Task: estimate the DFT (PBEsol) result for monoclinic nickel germanide Ni5Ge [C2/m, No. 12] (remark: without LO-TO splitting).
Answer: top zone-centre optical mode 298 1/cm

Task: estimate the PET-MAD-S 1.6 (machine-learned potential) result for orthorhombic Nb3MoCN2 [Immm, No. 71] (remark: without LO-TO splitting).
Answer: top zone-centre optical mode 593 1/cm

Task: estimate the PET-MAD-S 1.6 (machine-learned potential) result for hexagonal titanium niobium silicide TiNbSi [P-62m, No. 189] (remark: without LO-TO splitting).
Answer: top zone-centre optical mode 461 1/cm

Q: What does SevenNet-0 (machine-learned potential) give for Mn2Fe [C2/m] (remark: without LO-TO splitting)?
A: The top zone-centre optical mode is 291 1/cm.

Q: What does PET-OMAD-S (machine-learned potential) give for orthorhombic BaAg5Zn2 intermetallic [Immm, No. 71] (remark: without LO-TO splitting)?
A: The top zone-centre optical mode is 205 1/cm.

Q: What does DFT (PBEsol) give for trigonal Ru5Co3 intermetallic [P3m1, No. 156] (remark: without LO-TO splitting)?
A: The top zone-centre optical mode is 296 1/cm.

Task: estimate the MACE-MPA-0 (machine-learned potential) result for tetragonal TiTaCu intermetallic [P4/nmm, No. 129] (remark: without LO-TO splitting).
Answer: top zone-centre optical mode 247 1/cm

Task: estimate the PET-OMat-S (machine-learned potential) result for tetragonal V5Al4 intermetallic [I4/mmm, No. 139] (remark: without LO-TO splitting).
Answer: top zone-centre optical mode 342 1/cm

Task: estimate the DFT (PBEsol) result for tetragonal strontium nickel phosphide SrNi2P2 [I4/mmm, No. 139] (remark: without LO-TO splitting).
Answer: top zone-centre optical mode 336 1/cm

Q: What does SevenNet-l3i5 (machine-learned potential) give for tetragonal WRhNi6 intermetallic [I4/mmm, No. 139] (remark: without LO-TO splitting)?
A: The top zone-centre optical mode is 258 1/cm.

Task: estimate the DFT (PBEsol) result for ScZr2P [Cmcm] (remark: without LO-TO splitting).
Answer: top zone-centre optical mode 328 1/cm

Q: What does DFT (PBEsol) give for orthorhombic Pu2Pt intermetallic [Pnma, No. 62] (remark: without LO-TO splitting)?
A: The top zone-centre optical mode is 118 1/cm.

Q: What does DFT (PBEsol) give for hexagonal magnesium indium phosphide MgIn2P2 [P63/mmc, No. 194] (remark: without LO-TO splitting)?
A: The top zone-centre optical mode is 285 1/cm.

Task: estimate the SevenNet-l3i5 (machine-learned potential) result for rhombohedral lead tantalum ruthenium oxide Pb2TaRuO6 [R-3, No. 148] (remark: without LO-TO splitting).
Answer: top zone-centre optical mode 790 1/cm

Q: What does SevenNet-l3i5 (machine-learned potential) give for Y2S2Se [Immm] (remark: without LO-TO splitting)?
A: The top zone-centre optical mode is 290 1/cm.

Q: What does DFT (PBEsol) give for monoclinic yttrium zinc silicide Y3Zn2Si4 [C2/m, No. 12] (remark: without LO-TO splitting)?
A: The top zone-centre optical mode is 444 1/cm.

Task: estimate the PET-OMat-S (machine-learned potential) result for tetragonal ZrTi2Mn intermetallic [P4/mmm, No. 123] (remark: without LO-TO splitting).
Answer: top zone-centre optical mode 294 1/cm

Q: What does DFT (PBEsol) give for orthorhombic cesium thallium copper chloride CsTlCu2Cl4 [I222, No. 23] (remark: without LO-TO splitting)?
A: The top zone-centre optical mode is 394 1/cm.

Q: What does DFT (PBEsol) give for monoclinic strontium scandium silver telluride SrScAgTe3 [P21/m, No. 11] (remark: without LO-TO splitting)?
A: The top zone-centre optical mode is 228 1/cm.

Task: estimate the DFT (PBEsol) result for monoclinic Nb2W2Mo3 intermetallic [C2/m, No. 12] (remark: without LO-TO splitting).
Answer: top zone-centre optical mode 275 1/cm

Q: What does MACE-MPA-0 (machine-learned potential) give for trigonal PdNiCuIn2 intermetallic [P3m1, No. 156] (remark: without LO-TO splitting)?
A: The top zone-centre optical mode is 218 1/cm.

Task: estimate the DFT (PBEsol) result for trigonal Ti2Co3Ga intermetallic [P-3m1, No. 164] (remark: without LO-TO splitting).
Answer: top zone-centre optical mode 297 1/cm

Task: estimate the MACE-MPA-0 (machine-learned potential) result for orthorhombic Ti3Zn2Ga intermetallic [Cmmm, No. 65] (remark: without LO-TO splitting).
Answer: top zone-centre optical mode 245 1/cm

Task: estimate the DFT (PBEsol) result for orthorhombic CaLa2Pd intermetallic [Pnma, No. 62] (remark: without LO-TO splitting).
Answer: top zone-centre optical mode 167 1/cm

Task: estimate the PET-MAD-S 1.6+D3(BJ) (machine-learned potential) result for monoclinic HfSn4SSe9 [Cm, No. 8] (remark: without LO-TO splitting).
Answer: top zone-centre optical mode 297 1/cm

Task: estimate the SevenNet-l3i5 (machine-learned potential) result for trigonal vanadium tin oxide V2SnO6 [P-31m, No. 162] (remark: without LO-TO splitting).
Answer: top zone-centre optical mode 668 1/cm

Task: estimate the DFT (PBEsol) result for tetragonal Ca4Au5In intermetallic [P4/mmm, No. 123] (remark: without LO-TO splitting).
Answer: top zone-centre optical mode 205 1/cm

Q: What does MACE-MPA-0 (machine-learned potential) give for monoclinic CaBiS2Cl [C2/m, No. 12] (remark: without LO-TO splitting)?
A: The top zone-centre optical mode is 310 1/cm.

Q: What does SevenNet-l3i5 (machine-learned potential) give for rhombohedral BaPdInGa intermetallic [R3m, No. 160] (remark: without LO-TO splitting)?
A: The top zone-centre optical mode is 160 1/cm.

Task: estimate the PET-MAD-S 1.6 (machine-learned potential) result for tetragonal TaPd5Zn4 intermetallic [P4/mmm, No. 123] (remark: without LO-TO splitting).
Answer: top zone-centre optical mode 203 1/cm

Task: estimate the rigid-ion Morse (force field) result for MgZrTiO5 [C2/m] (remark: without LO-TO splitting).
Answer: top zone-centre optical mode 1028 1/cm

Q: What does MEAM (force field) give for monoclinic Ni7Al3 intermetallic [C2/m, No. 12] (remark: without LO-TO splitting)?
A: The top zone-centre optical mode is 478 1/cm.